Simulation summary

Crystal & Symmetry & Case & Functional & Remark & Result \\
\hline
CuAsS & P$\bar{3}$m1 & - & DFT-LDA & without LO-TO splitting & highest optical phonon frequency at Γ 360 cm^-1 \\
BaSiN$_2$ & I$\bar{4}$2d & - & GGA-PBEsol & without LO-TO splitting & highest optical phonon frequency at Γ 966 cm^-1 \\
K$_2$MnCl$_4$Br$_2$ & I4/mmm & -1.2% biaxial strain in the (001) plane & GGA-PBEsol & - & total magnetic moment per atom 0.33 μB/atom \\
CuF$_3$ & R$\bar{3}$c & -2.4% biaxial strain in the (10-10) plane & PET-OMAD-S+D3(BJ) (machine-learned potential) & - & energy difference ΔE with respect to the unstrained lattice 4.461 meV per atom; mean biaxial stress (tension positive) -2.674 GPa \\